crystal & space group & system & theory & result \\
\hline
rock-salt TiN(110) surface & - & 5.9 Å slab & PW91 & density of states within about 0.2 eV of the Fermi energy 0.490 states/eV per atom \\
intermetallic NiCuIn & P3m1 & - & LDA & density of states within about 0.2 eV of the Fermi energy 0.502 states/eV per atom \\
cadmium tin arsenide (CdSnAs$_2$) & R$\bar{3}$m & - & PBEsol & density of states within about 0.2 eV of the Fermi energy 0.545 states/eV per atom; average Fermi velocity 8.030 10⁵ m/s \\
PbTi3 & P63/mmc & (0001) surface, 9.4 Å film & PBE & density of states within about 0.2 eV of the Fermi energy 1.512 states/eV per atom \\